Calculated properties

LiMgPtBi (space group F-43m) was studied in DFT-r2SCAN, where its B_0 equals 82 GPa.